First-principles data

PBEsol ΔSCF on r2SCAN+rVV10 geometries gives a surface Zn atom (bonded to 4 O, and to O of the adsorbate; 1.1 Å below the adsorbate-free surface's top heavy atom) beside the adsorbed product of the step OH* + H2O2 → OOH* + H2O on hydroxylated (0001) slab of wurtzite ZnO (bridging OH: 5.6 nm⁻²) (surface concentration Γ = 0.92 nm⁻²) (remark: the slab has an unscreened polarization field; the slab's own field lowers the top's lines by roughly 0.2 eV against the substrate's; its calibration, in a metal, may not carry over; the product may have lower forms) a BE(Zn 2p3/2) relative to E_vac of the surface prior to adsorption (single-line experimental calibration) of 1024.28 eV.